DFT results

- amorphous Ga-Zn-O (Ga:Zn = 1:1): r2SCAN (remark: a learned potential made the glass) share of linked metal-oxygen polyhedra that share a corner 90 %, share of linked metal-oxygen polyhedra that share an edge 10 %, share of linked metal-oxygen polyhedra that share a face 0 %
- amorphous In-Sn-O (In:Sn = 9:1): r2SCAN (remark: a learned potential made the glass; not checked against measurements) share of linked metal-oxygen polyhedra that share a corner 67 %, share of linked metal-oxygen polyhedra that share an edge 31 %, share of linked metal-oxygen polyhedra that share a face 2 %
- amorphous In-Ga-O (In:Ga = 1:2): r2SCAN (remark: a learned potential made the glass) share of linked metal-oxygen polyhedra that share a corner 81 %, share of linked metal-oxygen polyhedra that share an edge 19 %, share of linked metal-oxygen polyhedra that share a face 0 %